| compound | space group | case | functional | volume [Å³/atom] |
|---|---|---|---|---|
| trigonal Ag$_{2}$InScO$_{4}$ | P$\bar{3}$m1 | (0001) biaxial strain, ε = -1% | PET-MAD-S 1.6 (machine-learned potential) | 14.0 |
| orthorhombic LiSn$_{3}$O$_{4}$ | Cmmm | P = 20 GPa | DFT-PBE | 12.3 |